Q: What does DD-PBE0 give for AlB3N4 (Pm) (-0.5% uniaxial strain along [001])?
A: The calculated smallest direct gap is 5.156 eV.

Task: estimate the r2SCAN+rVV10 result for TiZn (No. 187).
Answer: density of states within about 0.2 eV of the Fermi level 0.815 states/eV per atom